Computed values

crystal & space group & functional & remark & mixing enthalpy with respect to Ibam BeBr2 and Ibam BeCl2 [meV atom⁻¹] \\
\hline
Be2Br3Cl & Cm & HSE & doubtful: it includes the strain energy of another functional's geometry & 0.769 \\